DFT results

| compound | symmetry | functional | result |
|---|---|---|---|
| AuC$_2$SnTi$_4$ | P$\bar{6}$m2, #187 | PET-OMAD-S (machine-learned potential) | lowest zone-centre optic mode frequency (negative when imaginary) 62.52 cm⁻¹ |
| GaAlSb2 | P2/m | DFT-PBEsol | compression modulus 50 GPa |
| AgGaSSe | I212121 | hybrid DFT (HSE06) | formation energy per atom -0.60 eV/atom |
| AuMoTi$_2$ | Fm$\bar{3}$m, #225 | RPA@r²SCAN | formation energy per atom -0.24 eV/atom |